First-principles data

Formula, Space group, Case, Method, Remark, Formation energy [eV]
ordered Ge0.375Si0.625, P3m1, "neutral Ge-site vacancy (site 1 of 3), 32-atom host supercell, Ge-rich regime", revTPSS, doubtful: it includes the strain energy of another functional's geometry, 3.1